DFT results

Formula & Symmetry & System & Theory & Remark & Result \\
\hline
Nb4C3N & P-6m2 & W at the Nb position (next to 6 C), 25% W & rev-vdW-DF2 & - & density of states within about 0.4 eV of the Fermi level 0.529 states/eV per atom \\
C15 Mo2Zr & - & neutral Mo antisite on the Zr site, 24-atom cell & PBE & - & density of states within about 0.4 eV of the Fermi level 0.719 states/eV per atom \\
costibite CoSbS & Pmn2_1 & Bi at the Sb position, 1 in 8 & PBEsol & - & density of states within about 0.4 eV of the Fermi level 0.294 states/eV per atom \\
MoZrS4 & R3m & Hf at the Zr position, 1 in 4 & PBE+D3(BJ) & doubtful & density of states within about 0.4 eV of the Fermi level 0.194 states/eV per atom \\
Sc2TaNbRu4Si4 & Pm & - & PBE & - & density of states within about 0.4 eV of the Fermi level 0.571 states/eV per atom; energy of mixing from ScTaRu2Si2 and ScNbRu2Si2 in the Pmn21 structure -0.241 meV/atom \\
Pt3Se2Te4 & Cm & Bi at the Te position (site 1 of 4), 12.5% Bi & LAK & - & density of states within about 0.4 eV of the Fermi level 0.224 states/eV per atom \\
AlLa6Mg & P4/mmm & - & vdW-DF-C09 & - & density of states within about 0.4 eV of the Fermi level 1.218 states/eV per atom \\
TaPbS2 & P63/mmc & Bi substituting for Pb, 1 in 8 & MS2 & doubtful & density of states within about 0.4 eV of the Fermi level 0.332 states/eV per atom \\
ScHfSiGe & Pmn2_1 & - & RPBE & - & density of states within about 0.4 eV of the Fermi level 0.464 states/eV per atom \\
CuS2 & Pa-3 & - & PBE+D3 & - & density of states within about 0.4 eV of the Fermi level 0.472 states/eV per atom \\
delta-MoN & P6_3mc & neutral interstitial O atom, 32-atom cell & RPBE & - & density of states within about 0.4 eV of the Fermi level 0.425 states/eV per atom \\
Mo2WTaP4 & Amm2 & S at the P position (next to 3 Mo, 1 Ta and 2 W), 25% S & r2SCAN & - & density of states within about 0.4 eV of the Fermi level 0.439 states/eV per atom \\